First-principles data

At the DFT (PBEsol) level, BaMg2AuAg (space group I4mm) shows a D(E) averaged from about 0.2 eV below to about 0.2 eV above EF of 0.514 states/eV per atom, a G_Hill of 16.99 GPa, a Young's modulus (Voigt–Reuss–Hill average) of 45.40 GPa, a C11 of 61.36 GPa, a C12 of 36.69 GPa and a C13 of 37.73 GPa.
According to r2SCAN meta-GGA, Sn₂ZnSr(010) surface (space group P2₁/m) (slab thickness = 11.3 Å) has a D(E) averaged from about 0.2 eV below to about 0.2 eV above EF of 0.390 states/eV per atom.
According to DFT (PBEsol), RhIrBaSi₂(100) surface (space group I4̄m2) (slab thickness = 6.1 Å) has a D(E) averaged from about 0.2 eV below to about 0.2 eV above EF of 0.538 states/eV per atom.
According to DFT (PBEsol), the (110) surface of CaLa2Pt2PdSn3 (space group Amm2) (7.9 Å film) (remark: doubtful) has a D(E) averaged from about 0.2 eV below to about 0.2 eV above EF of 0.539 states/eV per atom.
According to TM, NiB (space group I41/amd) has a D(E) averaged from about 0.2 eV below to about 0.2 eV above EF of 0.575 states/eV per atom.
At the DFT (PBEsol) level, SnCo (space group P6₃/mmc) shows a D(E) averaged from about 0.2 eV below to about 0.2 eV above EF of 1.004 states/eV per atom and an average band velocity magnitude at EF of 3.000 10⁵ m/s.
At the HSE06 hybrid DFT level, the (111) surface of L12 TiAl3 (space group Pm-3m) (6.8 Å film) shows a D(E) averaged from about 0.2 eV below to about 0.2 eV above EF of 0.407 states/eV per atom.
According to v2-sregTM, Ru₅NbTi₄(110) surface (space group P4/mmm) (slab thickness = 8.7 Å) has a D(E) averaged from about 0.2 eV below to about 0.2 eV above EF of 0.692 states/eV per atom.
At the DFT (PBEsol) level, the (001) surface of SrGa2Al (space group Pnma) (17.2 Å film) shows a D(E) averaged from about 0.2 eV below to about 0.2 eV above EF of 0.331 states/eV per atom.
At the DFT (PBEsol) level, Ti₄C₂PSe(112̄0) surface (space group P6̄m2) (slab thickness = 6.4 Å) shows a D(E) averaged from about 0.2 eV below to about 0.2 eV above EF of 0.538 states/eV per atom.
According to N12, Sn₂Au₅Sb₂ (space group C2/m) has a D(E) averaged from about 0.2 eV below to about 0.2 eV above EF of 0.390 states/eV per atom.
According to r2SCAN meta-GGA, TiY₈ (space group I4/mmm) has a D(E) averaged from about 0.2 eV below to about 0.2 eV above EF of 1.520 states/eV per atom.
At the DFT (PBEsol) level, the (11-20) surface of Ru2CoNi3 (space group P3m1) (6.5 Å film) shows a D(E) averaged from about 0.2 eV below to about 0.2 eV above EF of 1.616 states/eV per atom, a spin polarisation of the electronic states near the Fermi level of -42.60 % and a largest on-site spin moment of 1.821 Bohr magnetons.
According to HSE06 hybrid DFT, a (010)-oriented film of In₅AgLa₆ (roughly 8 Å in thickness, a {110} face of the cubic parent, outermost indium substituted with tin) has a D(E) averaged from about 0.2 eV below to about 0.2 eV above EF of 0.638 states/eV per atom.
At the DFT (PBEsol) level, Zn₆IrCa₂ (space group P3̄m1) (remark: doubtful) shows a D(E) averaged from about 0.2 eV below to about 0.2 eV above EF of 0.331 states/eV per atom.
At the r2SCAN meta-GGA level, Zn₃Ag₄(100) surface (space group I4/mmm) (slab thickness = 4.6 Å) (remark: doubtful) shows a D(E) averaged from about 0.2 eV below to about 0.2 eV above EF of 0.311 states/eV per atom.
At the MGGAC level, EuHg3 (space group P63/mmc) (remark: not the ground state) shows a D(E) averaged from about 0.2 eV below to about 0.2 eV above EF of 0.806 states/eV per atom, a spin polarisation of the electronic states near the Fermi level of 40.88 % and a largest on-site spin moment of 6.594 Bohr magnetons.
According to DFT (PBEsol), ZnAg₂Sc(001) surface (space group Cmcm) (slab thickness = 6.9 Å) has a D(E) averaged from about 0.2 eV below to about 0.2 eV above EF of 1.083 states/eV per atom.
At the GAM level, Ni₃HfGe₂(101̄0) surface (space group P6₃/mmc) (slab thickness = 7.0 Å) shows a D(E) averaged from about 0.2 eV below to about 0.2 eV above EF of 0.646 states/eV per atom.
At the DFT (PBEsol) level, the (100) surface of WRhPt (space group I4mm) (5.5 Å film) shows a D(E) averaged from about 0.2 eV below to about 0.2 eV above EF of 1.198 states/eV per atom.
According to DFT (PBEsol), the (110) surface of Sc2FePt (space group P4/mmm) (6.7 Å film) has a D(E) averaged from about 0.2 eV below to about 0.2 eV above EF of 1.316 states/eV per atom, a spin polarisation of the electronic states near the Fermi level of -47.87 % and a largest on-site spin moment of 1.865 Bohr magnetons.
According to HSEsol, Sr4In2Ga (space group R-3m) has a D(E) averaged from about 0.2 eV below to about 0.2 eV above EF of 0.805 states/eV per atom.
At the mTASK level, the (10-10) surface of BaLaTe2 (space group R-3m) (8.0 Å film) shows a D(E) averaged from about 0.2 eV below to about 0.2 eV above EF of 0.534 states/eV per atom.
At the r2SCAN+SOC level, SnAg₂(100) surface (space group I4/mmm) (slab thickness = 3.6 Å) (remark: doubtful) shows a D(E) averaged from about 0.2 eV below to about 0.2 eV above EF of 0.587 states/eV per atom.